{"formula": "MnFeF4", "sg": "Cmmm", "xc": "MACE-MPA-0 (machine-learned potential)", "bulk modulus [GPa]": 82}
{"formula": "TaW3C2", "sg": "P6_3/mmc", "case": "at 8 GPa", "xc": "GGA-PBE", "density of states within about 0.4 eV of the Fermi level [states/eV per atom]": 0.641}
{"formula": "Sn2PtS4Se2", "case": "two-dimensional structure, -1.6% biaxial strain in its plane", "xc": "GGA-PBE", "electron affinity [eV]": 4.77}
{"formula": "β-Zn2V2O7", "case": "-2.4% uniaxial strain along [100]", "xc": "r²SCAN", "remark": "doubtful", "hole mass (harmonic mean over directions) [m_e]": 2.752}